First-principles data

B₆C₃LaPu₂ [R3̄m, #166] | HSE (remark: not the ground state; doubtful: it includes the strain energy of another functional's geometry) | ΔE_mix vs. R3̄m PuB₂C and R3̄m LaB₂C -19.39 meV per atom